Simulation summary

JBW zeolite silicon dioxide, neutral silicon vacancy (site 1 of 2), 36-atom simulation cell | r2SCAN | computed largest spacing between adjacent energy levels near the Fermi level: 4.072 eV | computed ε(lowest unoccupied) − ε(highest occupied): 0.101 eV [experimental value: undoped SiO2 (phase not stated): band gap 9.0 eV (300 K)]
ordered AlP₀.₂₅As₀.₇₅ in #156 | LDA | m_e*: 0.37 m_0
CoTeS₂ in #166, neutral cobalt vacancy, 28-atom simulation cell, with respect to the elemental phases | MS-PBEl (remark: doubtful: it includes the strain energy of another functional's geometry) | energy of formation: 1.98 eV
Ga₆PSb₅ in #5 | HSE06 | density: 5.364 g/cc | mean nearest-neighbour distance: 2.539 Å | a-axis lattice constant: 13.46 Å | cell length b: 6.019 Å | unit-cell edge length c: 8.525 Å | conventional unit-cell parameter β: 108.4 °
Ta₅Sn(010) surface in #65, film thickness 13.7 Å | MS-B86bl | computed E_g: 0.00 eV
CaHSBr in #186 | HSE06 | computed largest spacing between adjacent energy levels near the Fermi level: 5.358 eV | computed ε(lowest unoccupied) − ε(highest occupied): 5.358 eV
TiNbSi₄(110) surface in #22, film thickness 4.1 Å | PET-OMAD-S (machine-learned potential) | specific surface energy: 1.94 J/m2
TaMoS₃Se in #164, neutral sulfur vacancy (site 1 of 3), 36-atom simulation cell, with respect to the elemental phases | r2SCAN+rVV10 | energy of formation: 3.62 eV
MoRh₂Al(110) surface in #123, film thickness 9.9 Å | HSE06 | computed E_g: 0.00 eV
ordered TiIn₀.₅Ga₀.₅ in #123, neutral oxygen interstitial, 32-atom simulation cell, with respect to the elemental phases | r2SCAN+D3(BJ)-ATM | energy of formation: -3.12 eV
HfSeTe in Cm, sheet, 1 layer | r2SCAN+D3(BJ) | computed smallest direct gap: 0.226 eV
Sc₃Cu₄Ge₄ in #71 | r2SCAN+SOC | electronic DOS in a window of about ±0.4 eV centered on the Fermi energy: 0.240 states/eV per atom
Ta₃W₅(110) surface in #123, film thickness 11.3 Å | PBEsol | electronic DOS in a window of about ±0.2 eV centered on the Fermi energy: 0.681 states/eV per atom
Ti4ZnGe7 in I-4m2, Si substituting for Ge (site 3 of 5), 14.3% Si | HSE06 | electronic DOS in a window of about ±0.4 eV centered on the Fermi energy: 0.308 states/eV per atom
SrCaS2 in I41/amd | PBEsol (remark: doubtful) | m_e*: 0.40 m_0
CoAl₆Si₂ in #189, germanium replacing silicon, 25% Ge substitution | r2SCAN | electronic DOS in a window of about ±0.4 eV centered on the Fermi energy: 0.231 states/eV per atom
Nb₄VTl in #38 | HSE06 | computed E_g: 0.00 eV
Mg5AgIn4 in P4/mmm, neutral In vacancy (site 2 of 2), 40-atom cell, from the pure elements | LDA (remark: doubtful: it includes the strain energy of another functional's geometry) | energy of formation: 0.81 eV
NaCl-type barium monoxide, arsenic replacing oxygen, 1 out of 16 | EV93 | M_tot per cell: 0.996 μ_B | largest atomic spin magnetic moment: 0.304 μ_B
Ga₂Al₂N₃P in #160, mercury replacing aluminum (3-fold site), 1 out of 8 | PBEsol | energy of substitution: 2.71 eV
Y₂PtIn, (110) thin film, thickness ≈ 10 Å, indices referred to the ordered cell, Al substituted for the outermost In | PBEsol | vacuum work function: 3.37 eV
Hf₃Co₂Ga₄ in #143, neutral gallium-on-hafnium antisite defect, 27-atom simulation cell, with respect to the elemental phases | HSE06 (remark: doubtful: it includes the strain energy of another functional's geometry) | energy of formation: 1.89 eV
Sc4Ni4GaSi3 in P2/m | PET-OMat-S (machine-learned potential) | aggregate shear-wave velocity V_S: 3.716 km/s | elastic Debye temperature θ_D: 503.4 K
CaCu₂GeS₄(100) surface in #121, film thickness 11.6 Å | r2SCAN | specific surface energy: 0.70 J/m2
cubic barium silicide, aluminum replacing silicon, 1 out of 32 | mBEEF (remark: doubtful: it includes the strain energy of another functional's geometry) | energy of substitution: 0.16 eV
MoRu₄Al₃ in #123, neutral ruthenium vacancy, 32-atom simulation cell, with respect to the elemental phases | LDA (remark: doubtful: it includes the strain energy of another functional's geometry) | energy of formation: 2.24 eV
NbRu₂Fe in #123 | PBEsol | electronic DOS in a window of about ±0.4 eV centered on the Fermi energy: 0.854 states/eV per atom | near-E_F spin polarization: -35.38 % | largest atomic spin magnetic moment: 3.105 μ_B
BaRuO₄F in #12, neutral fluorine vacancy, 28-atom simulation cell | vdW-DF2 | M_tot per cell: 5.001 μ_B | largest atomic spin magnetic moment: 0.664 μ_B
ZnPbF₆(101̄0) surface in #148, film thickness 4.6 Å | HSE06 | computed E_g: 1.73 eV
CuAg₃Bi₂O₈ in #2 | r2SCAN | mean atomic volume: 13.0 Å3/atom
CaCo2Si2N in I4/mmm, (100) surface, 3.7 Å film | r2SCAN | mean nearest-neighbour distance: 2.002 Å | extent of the slab's atomic coordinates along the surface normal: 2.465 Å | minimum distance between any two atoms: 1.704 Å
Zr5TiZn6 in Cmmm, (010) surface, 6.9 Å film | HSE06 (remark: doubtful) | electronic DOS in a window of about ±0.2 eV centered on the Fermi energy: 0.603 states/eV per atom